First-principles data

## C3H10CdCl3N (space group Pnma)
r²SCAN+rVV10 results
field gradient Vzz (N): -2.09 ×10²¹ V/m²
field gradient's asymmetry (N): 0.04
quadrupole coupling size (N): 1.03 MHz
highest NQR line (N): 0.783 MHz
field gradient Vzz (Cd): -2.82 ×10²¹ V/m²
field gradient's asymmetry (Cd): 0.60

## GdCo2CmO6 (space group Pmc21, #26)
r²SCAN+U results
field gradient Vzz (Gd): -13.1 ×10²¹ V/m²
field gradient's asymmetry (Gd): 0.26
quadrupole coupling size (Gd): 402 MHz
highest NQR line (Gd): 203 MHz
field gradient Vzz (Co): 2.16 ×10²¹ V/m²
field gradient's asymmetry (Co): 0.71